First-principles data

Formula	Space group	System	Functional	Remark	Result
hafnium aluminum sulfide (HfAlS₂)	R3̄m	at the lattice parameters of HfInS₂	r2SCAN meta-GGA	-	VRH Poisson's ratio 0.050; polycrystalline longitudinal elastic wave velocity v_l 2.876 km/s; polycrystalline transverse sound velocity 1.979 km/s; θ_D from the mean sound velocity 220.8 K
sodium lithium cobalt hydride (Na₂LiCoH₆)	Fm3̄m	-	DFT-LDA	-	VRH Poisson's ratio 0.180; polycrystalline longitudinal elastic wave velocity v_l 6.517 km/s; polycrystalline transverse sound velocity 4.070 km/s; θ_D from the mean sound velocity 663.5 K
cesium lithium bismuth chloride (Cs₂LiBiCl₆)	Fm3̄m	-	vdW-DF-cx	-	VRH Poisson's ratio 0.255; polycrystalline longitudinal elastic wave velocity v_l 3.250 km/s; polycrystalline transverse sound velocity 1.863 km/s; θ_D from the mean sound velocity 199.5 K
yttrium gallium nitride (Y₆Ga₂N)	Fm3̄m	-	r2SCAN meta-GGA	-	VRH Poisson's ratio 0.228; polycrystalline longitudinal elastic wave velocity v_l 4.820 km/s; polycrystalline transverse sound velocity 2.860 km/s; θ_D from the mean sound velocity 327.1 K
HfNi4Hg	F-43m	-	r2SCAN meta-GGA	-	VRH Poisson's ratio 0.312; polycrystalline longitudinal elastic wave velocity v_l 4.854 km/s; polycrystalline transverse sound velocity 2.536 km/s; θ_D from the mean sound velocity 357.6 K
calcium nickel selenide (Ca₄NiSe₆)	R3̄c	-	r2SCAN meta-GGA	doubtful	VRH Poisson's ratio 0.299; polycrystalline transverse sound velocity 1.898 km/s; θ_D from the mean sound velocity 218.0 K
B₄As₃P	P4̄3m	-	GFN1-xTB (tight binding)	-	VRH Poisson's ratio 0.175; Vickers hardness H_V from an empirical formula 19.60 GPa; polycrystalline longitudinal elastic wave velocity v_l 8.246 km/s; polycrystalline transverse sound velocity 5.176 km/s; θ_D from the mean sound velocity 725.2 K
NbOs₃ intermetallic	Pm3̄m	-	GGA-PBEsol	-	VRH Poisson's ratio 0.281; polycrystalline longitudinal elastic wave velocity v_l 5.685 km/s; polycrystalline transverse sound velocity 3.137 km/s; θ_D from the mean sound velocity 424.7 K
AuBiAs	P213	-	GGA-PBEsol	-	VRH Poisson's ratio 0.378; polycrystalline longitudinal elastic wave velocity v_l 3.265 km/s; polycrystalline transverse sound velocity 1.445 km/s; θ_D from the mean sound velocity 169.6 K
AgNi₄Sn intermetallic	F4̄3m	-	GGA-PBEsol	-	VRH Poisson's ratio 0.379; polycrystalline longitudinal elastic wave velocity v_l 4.790 km/s; polycrystalline transverse sound velocity 2.115 km/s; θ_D from the mean sound velocity 302.7 K
BaBiS3	Pm-3m	-	r2SCAN meta-GGA	-	VRH Poisson's ratio 0.268; polycrystalline longitudinal elastic wave velocity v_l 4.155 km/s; polycrystalline transverse sound velocity 2.339 km/s; θ_D from the mean sound velocity 254.0 K
WRh₇ intermetallic	Fm3̄m	-	r2SCAN meta-GGA	-	VRH Poisson's ratio 0.262; polycrystalline longitudinal elastic wave velocity v_l 6.216 km/s; polycrystalline transverse sound velocity 3.531 km/s; θ_D from the mean sound velocity 485.4 K
yttrium nickel oxide (Y₂Ni₂O₇)	Fd3̄m	-	GGA-PBEsol	-	VRH Poisson's ratio 0.277; polycrystalline longitudinal elastic wave velocity v_l 7.739 km/s; polycrystalline transverse sound velocity 4.296 km/s; θ_D from the mean sound velocity 648.2 K
strontium palladium chloride (SrPdCl₆)	R3̄	-	GGA-PBEsol	doubtful: two programs disagree under PBEsol	VRH Poisson's ratio 0.347; polycrystalline longitudinal elastic wave velocity v_l 3.371 km/s
Mn3Si	Pm-3n	-	HSE06 hybrid DFT	doubtful	VRH Poisson's ratio 0.138; polycrystalline longitudinal elastic wave velocity v_l 5.375 km/s; polycrystalline transverse sound velocity 3.483 km/s; θ_D from the mean sound velocity 456.7 K
CrCo₃ intermetallic	Pmmm	-	GGA-PBEsol	doubtful	VRH Poisson's ratio 0.275; polycrystalline longitudinal elastic wave velocity v_l 6.896 km/s
cesium lithium indium chloride (Cs₂LiInCl₆)	Fm3̄m	-	vdW-DF-cx	-	VRH Poisson's ratio 0.240; polycrystalline longitudinal elastic wave velocity v_l 3.586 km/s; polycrystalline transverse sound velocity 2.096 km/s; θ_D from the mean sound velocity 230.2 K
Mg2Ta2O7	Fd-3m	-	GGA-PBEsol	-	VRH Poisson's ratio 0.242; polycrystalline longitudinal elastic wave velocity v_l 6.340 km/s; polycrystalline transverse sound velocity 3.700 km/s; θ_D from the mean sound velocity 533.6 K
BaCuZn₃ intermetallic	Pm3̄m	at the lattice parameters of BaPtZn₃	HSE06 hybrid DFT	-	VRH Poisson's ratio 0.252; polycrystalline longitudinal elastic wave velocity v_l 3.328 km/s; polycrystalline transverse sound velocity 1.915 km/s; θ_D from the mean sound velocity 220.1 K
ScIr₂Al intermetallic	Fm3̄m	-	DFT-LDA	-	VRH Poisson's ratio 0.274; polycrystalline longitudinal elastic wave velocity v_l 5.413 km/s; polycrystalline transverse sound velocity 3.020 km/s; θ_D from the mean sound velocity 411.6 K
lutetium titanium oxide (Lu₃TiO)	Pm3̄m	-	SevenNet-0 (machine-learned potential)	-	VRH Poisson's ratio 0.277; polycrystalline longitudinal elastic wave velocity v_l 3.670 km/s; polycrystalline transverse sound velocity 2.039 km/s; θ_D from the mean sound velocity 248.9 K
lutetium nickel selenide (LuNi₆Se₈)	Fm3̄m	-	GGA-PBEsol	-	VRH Poisson's ratio 0.473; polycrystalline longitudinal elastic wave velocity v_l 3.864 km/s; polycrystalline transverse sound velocity 0.871 km/s; θ_D from the mean sound velocity 103.9 K
tantalum boride (TaB₁₂)	Fm3̄m	-	BEEF-vdW	-	VRH Poisson's ratio 0.206; polycrystalline longitudinal elastic wave velocity v_l 9.601 km/s; polycrystalline transverse sound velocity 5.844 km/s; θ_D from the mean sound velocity 977.8 K
iridium copper nitride (Ir₃CuN)	Pm3̄m	-	GGA-PBEsol	-	VRH Poisson's ratio 0.361; polycrystalline longitudinal elastic wave velocity v_l 4.943 km/s; polycrystalline transverse sound velocity 2.304 km/s; θ_D from the mean sound velocity 329.7 K